First-principles data

GGA-PBEsol run on Cu2CdSnTe2S2 (Fmm2), (001)-plane biaxial strain: +1% finished: distance from Sn to its farthest first-shell neighbor = 2.749 Å, strain component in the direction normal to (001) = -1.284 %
GGA-PBE run on SnMoO4 (Cmmm), (001)-plane biaxial strain: +1% finished: distance from Sn to its farthest first-shell neighbor = 2.133 Å, strain component in the direction normal to (001) = -0.671 %
GGA-PBE run on Si6CSn5 (Cm), +2.4% axial strain in the [100] direction finished: distance from Sn to its farthest first-shell neighbor = 3.222 Å, mean lateral strain ε_lat = -0.817 %
GGA-PBEsol run on WSnS2Te2 (Imm2), -1% biaxial strain in the (100) plane finished: distance from Sn to its farthest first-shell neighbor = 3.067 Å, strain component in the direction normal to (100) = 0.376 %
PBE+D3(BJ) run on SnGeGaSb3Te8 (Pm), -2.4% axial strain in the [010] direction finished: distance from Sn to its farthest first-shell neighbor = 3.052 Å, mean lateral strain ε_lat = 0.796 %
LDA run on Ni3Sn2Sb2 (Cm), (001)-plane biaxial strain: -2% finished: distance from Sn to its farthest first-shell neighbor = 2.913 Å, strain component in the direction normal to (001) = 2.135 %
GGA-PBEsol run on Cu6GaSn (Pmm2) finished: distance from Sn to its farthest first-shell neighbor = 2.696 Å
GGA-PBEsol run on Ca2AgSn (Amm2), -0.8% uniaxial strain along [001] finished: distance from Sn to its farthest first-shell neighbor = 3.239 Å, mean lateral strain ε_lat = 0.347 %